Simulation summary

Crystal & Space group & Theory & Average volume per atom [A^3/atom] \\
\hline
Pt$_{5}$Ge & C2/m & PBEsol & 15.1 \\